Computed values

We ran optPBE-vdW on orthorhombic dihafnium nitride (Hf₂N) [No. 58] and found that its calculated Eg is 0.00 eV.
When tetragonal Ba₂Sr₂Bi₂O [No. 139] is calculated with DFT (PBEsol) (remark: doubtful: the cell and its end members may not have kept one structure), the mixing energy relative to Ba₄Bi₂O and Sr₄Bi₂O in the I4/mmm structure is 78.29 meV/atom.